Calculated properties

| formula | space group | system | experiment | theory | remark | result |
|---|---|---|---|---|---|---|
| ZrMnPt6 | P4/mmm | - | - | r²SCAN | the magnetic order is undecided | largest atomic moment 4.20 μB; magnetisation 0.46 T; size of the spin polarisation at Fermi level 2 %; lead of parallel spins over the best other order 5 meV per magnetic atom |
| AlAsO3 | R-3 | - | - | optB86b-vdW | - | volume 12.6 Å³ per atom |
| Zn2Si2AsP3 | C2 | - | - | HSE06 | - | calculated least direct gap 1.91 eV; calculated band gap with spin-orbit coupling 1.90 eV; density 3.74 g/cm³; energy above competing phases 4 meV/atom |
| CuV2O6 | P-1 | - | - | HSE06 | the magnetic order is undecided | net magnetic moment 0.11 μB per atom |
| rock-salt NaF | Fm-3m | - | density = 2.802 g/cm³ (NaCl structure), cohesive energy = 761 kJ/mol (heats of formation) | r2SCAN+rVV10 | - | density 2.92 g/cm³; energy above competing phases -625 meV/atom; cohesive energy 3.99 eV/atom |
| SmPdIn | P-62m | (0001) surface | - | the study of adsorption in HSE06 (starting from r2SCAN's structures) | - | adsorption energy of S by HSE06 -3.567 eV |
| In2Si2O7 | C2/m | neutral vacant oxygen site (Va_O), oxygen chemical potential at its upper limit | - | r²SCAN | - | formation energy 5.40 eV |
| La3Ni4Si4 (114) surface | Immm | NM calculation | - | r²SCAN | - | surface energy 1.14 J/m² |
| Au2Ga2Sb | P63/mmc | neutral vacant gallium site (Va_Ga) | - | r²SCAN | - | change of the net moment by a vacancy 0.00 μB |
| orthorhombic Sc2Mo3O12 | - | interstitial sodium atom (Na_i) | - | the study of a defect (r2SCAN, against HSE06's band edges, with one trapped carrier's self-interaction removed) | - | defect's formation energy in mid-gap, under the growth that favours it -0.84 eV; interstitial's formation energy in mid-gap, from its element -3.15 eV |
| Sb2SiTe4 | R-3m | interstitial copper atom (Cu_i) | - | the study of a defect (r2SCAN+rVV10, against HSE06's band edges) | - | defect's formation energy in mid-gap, under the growth that favours it 0.81 eV; interstitial's formation energy in mid-gap, from its element 0.71 eV |
| Zn3InGaO6 (01-12) surface | R3m | - | - | r²SCAN | may be polar | surface energy 1.47 J/m² |